Computed values

At the revPBE+D3 level, ilmenite nickel titanium trioxide (R-3) (remark: D3 may have made this false) shows a high-frequency dielectric constant of 8.49.

At the PBEsol level, HgSb4S8 (C2/c) shows a high-frequency dielectric constant of 13.2. In experiments on it, the electronic permittivity is 7 (livingstonite, 295 K).

At the PBE0 level, ZnBa2Si2O7 (C2/c) shows a high-frequency dielectric constant of 2.87.

According to HSE06, neodymium(III) phosphate (NdPO4) (P21/c) has a high-frequency dielectric constant of 3.17.

According to r2SCAN+rVV10 with independent particles and HSE06's gap, 2H-MoSe2 (P63/mmc) (on the r2SCAN+rVV10 structure) has a high-frequency dielectric constant of 13.0. Measurements on it find an electronic permittivity of 17.1 (2H, in the basal plane, infrared reflectivity).

According to PBE+D3, FeBaF4 (Cmc21) has a high-frequency dielectric constant of 2.80.

At the HSE06 level, Y-211 (Y-211) (HSE06+D3-optimized structure) shows a high-frequency dielectric constant of 4.21.

At the PBEsol level, zinc-blende aluminum monophosphide (F-43m) shows a high-frequency dielectric constant of 8.31. Measurements on it find an electronic permittivity of 7.5 (300 K).

At the r2SCAN level, Li2SO4·H2O (P21) (using r2SCAN+D4 cell and atomic positions) shows a high-frequency dielectric constant of 2.22.

At the B3LYP level, AlSb (F-43m) shows a high-frequency dielectric constant of 10.0. As measured, it has an electronic permittivity of 10.2 (optical dielectric constant).

According to revPBE, KTaO3 (Pm-3m) has a high-frequency dielectric constant of 5.41. When KTaO3 (Pm-3m) is measured, the electronic permittivity is 4.592.

According to PBEsol+U, corundum-type Nb2Co4O9 (using r2SCAN+D4 cell and atomic positions) (remark: on the structure from r²SCAN+D4) has a high-frequency dielectric constant of 6.24.